Calculations on P incorporated on the S sublattice in a sheet of InS (x_P = 12.5%) with DFT (PBEsol) yield a maximum site-projected spin moment of 0.174 Bohr magnetons. With DFT (PBE), we obtain for Ga incorporated on the Fe sublattice in Sr2RuFeO6 [Fm-3m, no. 225] (substitution level 1/4) (remark: not the ground state) a maximum site-projected spin moment of 3.549 Bohr magnetons. With DFT (PBE), we obtain for Sr6MgCdIr2O12 [R32, no. 155] a maximum site-projected spin moment of 0.540 Bohr magnetons. Calculations on Hf2TiVO8 [P2/m, no. 10] with DFT (PBE) yield a maximum site-projected spin moment of 0.806 Bohr magnetons.